Computed values

Within RPBE, the (103) surface of Ba2Zn4SnSi3 [P4mm] is found to have a ΔE_C (RPBE) of 2.82 eV.